Y2O3 (yttrium oxide) (space group Ia-3) (bixbyite structure, shear on (011) along [100], other stress components relaxed) was studied in DFT (r2SCAN), where its distance between the Y-O neighbours that the load stretches most (at 0% shear strain) equals 2.336 Å, its distance between the Y-O neighbours that the load stretches most (at 1.4% shear strain) equals 2.347 Å, its distance between the Y-O neighbours that the load stretches most (at 3.5% shear strain) equals 2.364 Å, its distance between the Y-O neighbours that the load stretches most (at 7% shear strain) equals 2.398 Å, its distance between the Y-O neighbours that the load stretches most (at 10.5% shear strain) equals 2.439 Å and its distance between the Y-O neighbours that the load stretches most (at 14% shear strain) equals 2.487 Å.